DFT results

- amorphous Ca0.7Si0.3O1.3 on 4H-SiC: r2SCAN with hybrid band edges (remark: a learned potential made the glass) VBO (hole barrier) 2.511 eV
- crystalline MoZr–a-ZrO$_2$ interface, with 7 O/nm² at the interface: r2SCAN with HSE06 band edges (remark: a learned potential made the glass; doubtful) p-type SBH 4.259 eV
- largely disordered La$_3$Lu–a-ZrO$_2$ interface, with 4.5 O/nm² at the interface: r2SCAN with HSE06 band edges (remark: a learned potential made the glass; doubtful) p-type SBH 4.426 eV
- a-Si$_{0.8}$In$_{0.2}$O$_{1.16}$N$_{0.5}$/GaN interface: r2SCAN with hybrid band edges (remark: a learned potential made the glass) VBO (hole barrier) 0.588 eV
- crystalline Lu–a-ZrO$_2$ interface, with 2 O/nm² at the interface: r2SCAN with HSE06 band edges (remark: a learned potential made the glass; doubtful) p-type SBH 4.377 eV
- largely disordered Be$_3$Zr–a-HfO$_2$ interface, with 4.5 O/nm² at the interface: r2SCAN with HSE06 band edges (remark: a learned potential made the glass; doubtful) p-type SBH 4.441 eV
- amorphous Y0.6P0.4O1.9 on 4H-SiC: r2SCAN with hybrid band edges (remark: a learned potential made the glass) VBO (hole barrier) 2.56 eV
- largely disordered Mg–a-Al$_2$O$_3$ interface, with 7 O/nm² at the interface: r2SCAN with HSE06 band edges (remark: a learned potential made the glass; doubtful) p-type SBH 5.238 eV